Calculated properties

Formula	Space group	System	Method	Result
Pt4Ti3Sb4	#121	-	r²SCAN	ratio of bulk modulus to shear modulus 2.65; longitudinal wave velocity 4.48 km s⁻¹; transverse acoustic velocity 2.24 km s⁻¹; Debye-averaged speed of sound 2.52 km s⁻¹; Debye characteristic temperature 270 K; minimal lattice thermal conductivity (k_min) 0.65 W m-1 K-1
ZrMgLa2O6	#148	-	r²SCAN	me* 3.30 m₀
Sc2B3C2	#65	-	r²SCAN	cell volume per atom 10.4 Å³ per atom
Zn3Gd4Si5	#25	-	r²SCAN	total magnetic moment per atom 0.00 μB per atom
SrCaNi8Sn4	I422	-	r²SCAN	Ni 3d PDOS per atom integrated over occupied states 9.0; band center ε_3d − EF of occupied Ni states -1.68 eV; Sn 5s PDOS per atom integrated over occupied states 1.5; band center ε_5s − EF of occupied Sn states -8.18 eV; Sn 5p PDOS per atom integrated over occupied states 3.3; band center ε_5p − EF of occupied Sn states -3.47 eV
Al3Ag5Mg2	#12	-	r²SCAN	Ag 4d PDOS per atom integrated over occupied states 9.8; band center ε_4d − EF of occupied Ag states -5.63 eV; Al 3p PDOS per atom integrated over occupied states 2.8; band center ε_3p − EF of occupied Al states -3.41 eV
ZrCaS3	#62	-	r2SCAN shifted to the HSE06 gap	n(0) 2.73; optical permittivity ε_opt 7.46; real refractive index (589 nm) 3.11; birefringence Δn at long wavelengths 0.035; optical birefringence at 589 nm 0.107; lowest photon energy with direct absorption coefficient α_dir ≥ 1 μm⁻¹ 2.22 eV
CoRhSn4	C2/c	119Sn Mössbauer spectrum	r²SCAN	mean isomer shift δ with respect to CaSnO3 or SnO2 2.22 mm/s
AuPt2Rh	#123	-	r²SCAN	DOS at the Fermi level (SOC included) 0.92 per eV per atom
SnInPd2	#59	-	r²SCAN	hyperbolic spectral bandwidth Δ(ħω) 0.33 eV; ⟨ε2^inter⟩ (800–2500 nm) 25
ZrCu2S3	#12	-	HSE06	computed minimum direct band gap 1.47 eV; computed band gap in the presence of spin-orbit coupling 1.39 eV
AgLaCaTeSe2	#63	-	HSE06	computed band gap Eg 1.79 eV